Calculated properties

HSE06 on r²SCAN geometries run on MgZnO2 (Pmc21) with Ce on 6.25% of the Mg sites (1.3×10²¹ cm⁻³), ordered alloy, periodic array of neutral dopants, at the undoped r2SCAN lattice, no spin-orbit coupling (remark: this method missed its lab check) finished: computed ΔEg (undoped host, same electron density, jellium background) = -0.164 eV, shift of the absorption edge to higher energy in the dopant-free host with the same number of extra electrons in jellium = 0.994 eV, electron optical effective mass (undoped host, same electron concentration, jellium background) = 0.473 mₑ, intraband plasma frequency of the pure host at equal electron doping with a homogeneous neutralizing background = 1.96 eV
TASK on r²SCAN geometries run on bulk CdTe (F-43m) in which 3.12% of the tellurium sites are occupied by phosphorus (impurity density 4.5×10²⁰ cm⁻³), periodic array of neutral dopants, at the undoped r2SCAN+rVV10 lattice, no spin-orbit coupling (remark: not checked against measurements) finished: E_VBM − EF of the pure host at equal hole concentration with a homogeneous compensating background charge = 0.127 eV
HSE06 ΔSCF on r²SCAN geometries run on monoclinic hafnium oxide (space group #14), hafnium-site cadmium, charge 0, atom: O with 1 O at 1.49 Å and 2 Hf at 2.11 to 2.28 Å, 3.0 Å from the defect (remark: such values missed their lab check) finished: O 1s core-level shift relative to the same site in the perfect crystal = 2.98 eV, O 1s XPS chemical shift vs. the mean of all oxygen sites in the defect-free crystal = 2.72 eV
DFT-r2SCAN run on amorphous ternary oxide containing gallium and zinc in a mole ratio of 2 to 1, O atom (bonded to 2 Ga and 1 Zn; 3.11 Å from the defect) at an O vacancy holding one H (charge -1; as H on metal; the missing O was bonded to 2 Ga and 1 Zn; nearest metals Zn at 1.8 Å, Ga at 1.8 Å, Ga at 2.4 Å, Ga at 3.0 Å and Ga at 3.2 Å) (remark: not checked against measurements; a learned potential made the glass; it may ionize in a larger cell; metals trap two of the electrons; without the cell's charged background, about 0.2 eV higher per unit of positive charge; with the core hole its sign may differ) finished: O 1s XPS binding energy shift (initial-state approximation) referenced to the mean of all O sites in the defect-free film = -0.12 eV, initial-state contribution to the O 1s binding energy shift, referenced to the same atom with no defect present = -0.16 eV
RPBE//rev-vdW-DF2 run on the reaction CH3CH2I* → CH3CHI* + H* on Mo(110) precovered with 1.7 C6H6 per nm², 1.75 nm² cell (remark: any barrier to entering the layer is left out; only an estimate, as no saddle converged; a reactant or product has no intact minimum; further bonds break past the saddle) finished: transition-state energy referenced to the vapour-phase reactant = 0.44 eV
r²SCAN+rVV10//rev-vdW-DF2 run on reaction Ti(N(CH3)2)3(Cp)* → Ti(cyclo[CCHCHCHCH])(N(CH3)2)3* + H* on Si-terminated C54-TiSi2(111) precovered with 7.7 CH3 per nm², 1.82 nm² cell (remark: the same calculation in rev-vdW-DF2 missed its lab check on clean surfaces' barriers; the barrier may be too high, as the path starts above the reactants' lowest state; the surface itself rearranges; the layer rearranges into a higher form than its reference, and a lower one may exist) finished: transition-state energy referenced to the vapour-phase reactant = 2.09 eV
DFT-r2SCAN run on amorphous mixed oxide of indium, gallium and zinc in the atomic proportions 3:1:1, In atom (bonded to 5 O; to 6 O without the defect; 3.96 Å from the defect) at interstitial H (charge -1; as a hydroxyl; nearest metals Ga at 2.6 Å, Ga at 2.7 Å, In at 2.7 Å, In at 2.8 Å and In at 3.2 Å) (remark: not checked against measurements; a learned potential made the glass; metals trap two of the electrons, and in HSE06 such forms are almost never as stable as charge +1; without the cell's charged background, about 0.2 eV higher per unit of positive charge; with the core hole its sign may differ) finished: In 1s XPS binding energy shift (initial-state approximation) referenced to the mean of all In sites in the defect-free film = 0.19 eV, initial-state contribution to the In 1s binding energy shift, referenced to the same atom with no defect present = 0.42 eV
PW6B95-D3(BJ)//ωB97X-D3(BJ) run on gas-phase reaction MoCp2 + C6H5OH → MoH(OC6H5)Cp2, second reactant: a molecular model of a phenolic hydroxyl; surface modeled: an oxidised carbon mask, or a resist (remark: not checked against measurements) finished: heat of reaction ΔH at 298 K = -112.5 kJ mol⁻¹
DFT-r2SCAN run on 3C-SiC (F-43m) with O on 1.56% of the Si sites (7.6×10²⁰ cm⁻³), periodic array of neutral dopants, at the undoped r2SCAN lattice, site symmetry mm2, no spin-orbit coupling (remark: not checked against measurements) finished: computed mean energy of the 2nd-lowest spin-majority impurity band within the band gap above the VB edge = 0.49 eV, computed bottom of the second-lowest in-gap impurity band in the majority-spin channel, referenced to the valence band maximum = 0.42 eV, computed second-lowest majority-spin in-gap impurity band, top above E_VBM = 0.63 eV, filling of the second-lowest majority-spin impurity band in the gap = 100 %, O site projection of the second-lowest spin-majority in-gap defect band = 22 %, weight of the second-lowest majority-spin in-gap impurity band on the atoms neighboring O = 43 %
DFT-r2SCAN run on gallium oxide (space group #12), β-gallia-type structure, axes b < c < a, β = 104°, in uniaxial strain normal to (010), lateral lattice held (remark: past the first instability in r2SCAN) finished: energy relative to the unstrained structure at 9% tensile strain = 78.3 meV/atom, energy relative to the unstrained structure at 12% tensile strain = 130.8 meV/atom, energy relative to the unstrained structure at 15% tensile strain = 191.2 meV/atom, energy relative to the unstrained structure at 18% tensile strain = 256.4 meV/atom, energy relative to the unstrained structure at 21% tensile strain = 323.8 meV/atom, energy relative to the unstrained structure at 24% tensile strain = 390.9 meV/atom
LC-ωPBE-D3(BJ)/SMD//B3LYP-D4 run on aqueous cleavage of the Si-O bond of Si(CH=CH2)(CH3)2-OSiH3 (a cluster model of a silylated oxide or low-k film) by HF2⁻, 3 further explicit waters, etchant at 1 mol/L, associative path (remark: this method missed its lab check) finished: Gibbs free energy of association of the separated reactants into the reactant complex at 25 °C = 29.9 kJ mol⁻¹, G(TS1) − ΣG(isolated reactants) at 25 °C (Si–F bond formation and 2 H transfers) = 82.9 kJ mol⁻¹, Gibbs free energy of the intermediate (adduct) relative to the separated reactants at 25 °C = 73.3 kJ mol⁻¹, G(TS2) − G(separated reactants) for Si–O bond breaking with H transfer at 25 °C = 73.6 kJ mol⁻¹, product-complex free energy at 25 °C, referenced to the free reactants = 30.9 kJ mol⁻¹
HSE06 on r²SCAN+rVV10 geometries run on layered hexagonal (held flat) ZnS with Mg on 41.7% of the cation sites, stress-free, one quasi-random Zn28Mg20S48 cell (remark: not checked against measurements) finished: relative energy (wurtzite phase = 0) = 228.7 meV per formula unit
harmonic transition-state theory on optB88-vdW//rev-vdW-DF2 run on HI(ads) → H(ads) + I(ads) on Ru(0001) at 11.8 nm⁻² F precoverage, 1.02 nm² cell (remark: the same calculation in rev-vdW-DF2 missed its lab check on clean surfaces' barriers; any barrier to entering the layer is left out) finished: log10 of the reactive sticking probability at 300 °C, assuming no blocking by the layer = -2.6
rev-vdW-DF2 run on Al(Me-amd)Cl2 adsorbed on Al-terminated NiAl(100), Me-amd: N,N'-dimethylacetamidinate finished: ΔE_ZPE upon adsorption = 0.01 eV, adsorbate net charge from Bader charge analysis = -2.86 e, ΔΦ (after minus before adsorption) at one adsorbate per 1.0 nm² = 0.12 eV, largest harmonic frequency of the adsorbed species = 3036 cm-1
r²SCAN molecular dynamics run on Si(100)-(2×1) surface with all dimers doubly occupied by Cl (one per dimer atom), one impact of a neutral 50 eV Ar atom, incident at 30° from the normal, on a line that passes 1.19 Å from Cl 1.9 Å above the top and 1.03 Å from Si 1.2 Å below the top, slab at 0 K (remark: one trajectory, not a mean) finished: max. Ar depth relative to the highest host atom (positive below, negative above) = -0.99 Å, minimum projectile–Cl distance along the trajectory = 1.63 Å, minimum projectile–Si distance along the trajectory = 1.86 Å, highest recoil energy among the slab's silicon atoms = 2.74 eV, highest recoil energy among the slab's chlorine atoms = 19.43 eV
r²SCAN ΔSCF on r²SCAN+rVV10 geometries run on am-SiO2 with a surface OH concentration of 4.1 per nm², C atom (in C2H8NSi; bonded to 2 H, N and C) of the adsorbed product of the step O-SiH2(NEt2)* → O-SiH2(NHEt)* + CH2=CH2 (earlier: SiH2(NEt2)2 binds at O-H and loses NEt2 as HNEt2), coverage 0.69 per nm² (remark: its lab check passed, but had no case like this; one small patch, and a learned potential made the glass; the surface is metastable, as it has a lower form; the product may have lower forms) finished: EB(C 1s) (adsorbate-free surface E_vac = 0, calibrated to one experimental line) = 291.55 eV